First-principles data

crystal  case  method  remark  result
gaseous NiCp(allyl)  name: (allyl)(cyclopentadienyl)nickel  r2SCAN-D4//ωB97X-D3(BJ)  not checked against measurements; the double hybrid and the other functionals disagree; this method's vertical and adiabatic electronic energies are in an impossible order, so at least one is poor  vertical ionization energy 6.80 eV
gaseous BMe3(SMe2)  name: (dimethyl sulfide)trimethylboron  CCSD(T)//ωB97X-D3(BJ)  not checked against measurements  vertical ionization energy 9.58 eV; adiabatic ionization energy 8.51 eV
gaseous BMe2(OtBu)  name: (tert-butoxy)dimethylborane  CCSD(T)//ωB97X-D3(BJ)  not checked against measurements  vertical ionization energy 10.05 eV; adiabatic ionization energy 9.29 eV
gaseous Nb(tBu)Cl4  name: (tert-butyl)tetrachloroniobium  PBE0-D3(BJ)//ωB97X-D3(BJ)  not checked against measurements  vertical ionization energy 9.50 eV; adiabatic ionization energy (the cation is in loosely held pieces) 7.47 eV; vertical electron affinity 2.39 eV; adiabatic electron affinity 2.73 eV; anion vertical detachment energy 2.95 eV